Calculated properties

| Compound | Space group | Case | Theory | Electronic permittivity by independent particles with spin-orbit coupling |
|---|---|---|---|---|
| TlBi3O4I2 | Amm2 | gap: HSE06, wavelength: 1550, thickness: 500 | PBE with spin-orbit coupling, by independent particles and with the shift to HSE06's gap | 7.13 |